{"formula": "tetragonal Pt6InSn", "sg": "P4/mmm", "xc": "r²SCAN", "imaginary dielectric function ε2 (interband only) at 3 eV": 16, "imaginary dielectric function ε2 (interband only) at 5 eV": 6.8}
{"formula": "orthorhombic Ni8SiP2", "sg": "Immm", "xc": "r²SCAN", "imaginary dielectric function ε2 (interband only) at 0.5 eV": 61, "imaginary dielectric function ε2 (interband only) at 0.75 eV": 63, "imaginary dielectric function ε2 (interband only) at 1 eV": 41, "imaginary dielectric function ε2 (interband only) at 1.25 eV": 37, "imaginary dielectric function ε2 (interband only) at 1.5 eV": 32, "imaginary dielectric function ε2 (interband only) at 2 eV": 17}
{"formula": "tetragonal La2CuAl7", "sg": "P-4m2", "xc": "r²SCAN", "imaginary dielectric function ε2 (interband only) at 0.5 eV": 78, "imaginary dielectric function ε2 (interband only) at 0.75 eV": 55, "imaginary dielectric function ε2 (interband only) at 1 eV": 42, "imaginary dielectric function ε2 (interband only) at 1.25 eV": 40, "imaginary dielectric function ε2 (interband only) at 1.5 eV": 34, "imaginary dielectric function ε2 (interband only) at 2 eV": 29}
{"formula": "Sc4Pd2PtAg", "sg": "R-3m", "xc": "r²SCAN", "imaginary dielectric function ε2 (interband only) at 3 eV": 5.1, "imaginary dielectric function ε2 (interband only) at 5 eV": 12}
{"formula": "orthorhombic Co2Ir", "sg": "Immm", "xc": "r²SCAN", "imaginary dielectric function ε2 (interband only) at 0.5 eV": 75, "imaginary dielectric function ε2 (interband only) at 0.75 eV": 56, "imaginary dielectric function ε2 (interband only) at 1 eV": 40, "imaginary dielectric function ε2 (interband only) at 1.25 eV": 37, "imaginary dielectric function ε2 (interband only) at 1.5 eV": 34, "imaginary dielectric function ε2 (interband only) at 2 eV": 27}
{"formula": "tetragonal TiNb2Ga2", "sg": "P4/mbm", "xc": "r²SCAN", "imaginary dielectric function ε2 (interband only) at 0.5 eV": 40, "imaginary dielectric function ε2 (interband only) at 0.75 eV": 30, "imaginary dielectric function ε2 (interband only) at 1 eV": 25, "imaginary dielectric function ε2 (interband only) at 1.25 eV": 23, "imaginary dielectric function ε2 (interband only) at 1.5 eV": 21, "imaginary dielectric function ε2 (interband only) at 2 eV": 17}
{"formula": "monoclinic LaMg2Ni2", "sg": "C2/m", "xc": "r²SCAN", "imaginary dielectric function ε2 (interband only) at 0.5 eV": 63, "imaginary dielectric function ε2 (interband only) at 0.75 eV": 45, "imaginary dielectric function ε2 (interband only) at 1 eV": 33, "imaginary dielectric function ε2 (interband only) at 1.25 eV": 27, "imaginary dielectric function ε2 (interband only) at 1.5 eV": 23, "imaginary dielectric function ε2 (interband only) at 2 eV": 17}
{"formula": "tetragonal Ta4NiGa", "sg": "I422", "xc": "r²SCAN", "imaginary dielectric function ε2 (interband only) at 0.5 eV": 76, "imaginary dielectric function ε2 (interband only) at 0.75 eV": 55, "imaginary dielectric function ε2 (interband only) at 1 eV": 43, "imaginary dielectric function ε2 (interband only) at 1.25 eV": 32, "imaginary dielectric function ε2 (interband only) at 1.5 eV": 25, "imaginary dielectric function ε2 (interband only) at 2 eV": 20}